Computed values

1. Sc2TiSi (I4/mmm): r2SCAN magnetic moment 0.00 μB per atom
2. In3O6W (#2): r2SCAN+U magnetic moment 0.00 μB per atom
3. RbTiCdAs2 (Cccm): r2SCAN magnetic moment 0.00 μB per atom
4. B3Be21Fe4 (#166): r2SCAN (remark: the magnetic order is undecided) magnetic moment 0.11 μB per atom
5. luzonite Ga0.75Al0.25As (#215): r2SCAN magnetic moment 0.00 μB per atom
6. C2CoFeLu2 (#115): r2SCAN magnetic moment 0.00 μB per atom
7. AlSi6 (C2/c): r2SCAN magnetic moment 0.00 μB per atom
8. Ge3Ni (#12): r2SCAN magnetic moment 0.00 μB per atom
9. WSeF2 (Pnnm): r2SCAN+U+rVV10 magnetic moment 0.00 μB per atom
10. KOsBeH7 (P-1): r2SCAN magnetic moment 0.00 μB per atom
11. NdZn11 (#141): r2SCAN (remark: 4f moments left out) magnetic moment 0.00 μB per atom
12. W3Ni3SiP2 (P-62m): r2SCAN magnetic moment 0.00 μB per atom
13. Pd5Te2V (#139): PBEsol magnetic moment 0.00 μB per atom
14. Co4Pt3Rh (#123): r2SCAN magnetic moment 1.31 μB per atom
15. KO2Sb (#15): r2SCAN+rVV10 magnetic moment 0.00 μB per atom
16. double perovskite AlH6K2Li: r2SCAN magnetic moment 0.00 μB per atom